Simulation summary

Formula; Space group; Case; Theory; Remark; Surface energy [J/m2]; experimental value
hexagonal ZnTe(101̄0); P6₃mc, no. 186; 11.3 Å thick film; PW91; doubtful: it includes the strain energy of another functional's geometry; 0.22; ZnTe (F-43m): surface energy 0.56 J/m² ((110) face, fracture energy, fracture experiments)
CeCo2Si2; I4/mmm; (100) surface, 5.8 Å film; r²SCAN; -; 2.12; -
tetragonal In₃GaTe₄(1 0 0); I4̄2m, no. 121; 8.2 Å thick film; GGA-PBE; doubtful: it includes the strain energy of another functional's geometry; 0.13; -
rhombohedral MgInAlO₄(112̄0); R3m, no. 160; 8.3 Å thick film; PBE+D3(BJ); doubtful: it includes the strain energy of another functional's geometry; 1.57; -
cubic TiSi(1 1 0); Fm3̄m, no. 225; 9.0 Å thick film; GGA-PBE; -; 1.92; -
zinc-blende AlAs(1 1 0); -; 16.1 Å thick film; PET-MAD-S 1.6 (machine-learned potential); -; 0.83; -
D023-ZrGa3; I4/mmm; (100) surface, 4.0 Å film; WC; doubtful: it includes the strain energy of another functional's geometry; 1.47; -
rhombohedral HgMgTe₂(112̄0); R3m, no. 160; 9.2 Å thick film; SevenNet-0+D3(BJ) (machine-learned potential); -; 0.36; -
orthorhombic W₃Ag₂(0 1 0); Fmmm, no. 69; 8.9 Å thick film; GGA-PBEsol; -; 2.31; -
alpha-BeO(112̄0); -; 8.1 Å thick film; PW91; doubtful: it includes the strain energy of another functional's geometry; 1.41; -
orthorhombic GaAl₄P₅(1 0 0); Imm2, no. 44; 5.8 Å thick film; PET-OMAD-S+D3(BJ) (machine-learned potential); -; 1.32; -
tetragonal Hf₃CN₂(1 1 0); I4/mmm, no. 139; 6.9 Å thick film; GGA-PBE; -; 1.53; -
trigonal NiTeSe(112̄0); P3m1, no. 156; 5.6 Å thick film; r²SCAN; -; 0.64; -
delta-WN(112̄0); -; 4.3 Å thick film; GGA-PBE; -; 1.91; -
monoclinic PtPdMg₂(0 1 0); C2/m, no. 12; 4.5 Å thick film; GGA-PBE; -; 1.14; -
rhombohedral CdHgSeTe(112̄0); R3m, no. 160; 6.7 Å thick film; MS2; doubtful: it includes the strain energy of another functional's geometry; 0.23; -
rhombohedral CsSbF₆(112̄0); R3̄, no. 148; 4.1 Å thick film; GGA-PBE; -; 0.07; -
orthorhombic Nb₂AsP(0 1 0); Imm2, no. 44; 6.8 Å thick film; GGA-PBEsol; -; 2.68; -
tetragonal Ti₂RuCu(1 1 0); P4/mmm, no. 123; 6.5 Å thick film; MACE-MPA-0 (machine-learned potential); -; 1.93; -
WC-type MoP(112̄0); -; 8.0 Å thick film; LDA; doubtful: it includes the strain energy of another functional's geometry; 2.85; -
tetragonal Sr₂HfSnO₆(1 0 0); I4/m, no. 87; 8.7 Å thick film; r²SCAN; -; 1.40; -
ZnSiN2; P3m1; (11-20) surface, 7.6 Å film; PW91; doubtful: it includes the strain energy of another functional's geometry; 1.11; -
fcc Al(1 1 1); -; 14.0 Å thick film; MACE-MPA-0 (machine-learned potential); -; 0.78; Al (Fm-3m): mean surface energy 0.98 J/m² (solid-vapor surface)
MgZnO2; P-6m2; (11-20) surface, 7.0 Å film; rigid-ion Morse (force field); -; 1.15; -